| crystal | method | remark | ΔE for moving the solute from its most stable bulk Ag site to the segregation site (negative = downhill) [eV] |
|---|---|---|---|
| grain boundary diffusion of Ni along the Σ5 (310)[001] symmetric tilt grain boundary in fcc Ag | r2SCAN meta-GGA | this method missed its lab check | -0.31 |